Calculated properties

crystal  system  theory  remark  ΔΔE_TS (covered − clean, each vs. gas phase) [eV]
SiH2Cl2* → SiH2Cl* + Cl* on Si-terminated CoSi2(111) with 16.1 Si/nm² preadsorbed  1.12 nm² cell  optB88-vdW//rev-vdW-DF2  the same calculation in rev-vdW-DF2 missed its lab check on clean surfaces' barriers; the clean surface was searched harder than the layer; it binds differently on the clean surface  -0.13